{"compound": "ReB2-type ruthenium diboride(20-21) surface", "space_group": "P6_3/mmc", "method": "r2SCAN+rVV10", "surface energy γ [J/m2]": 2.8}
{"compound": "RbBaYWO6", "space_group": "P4/nmm", "method": "HSE06 hybrid DFT", "calculated band gap [eV]": 3.9}
{"compound": "ScCoB2", "space_group": "Pnma", "method": "r2SCAN meta-GGA", "net magnetic moment μ [μB per atom]": 0.0}
{"compound": "NaCaCu2H6", "space_group": "P4/mmm", "method": "r2SCAN meta-GGA", "incompressibility [GPa]": 78}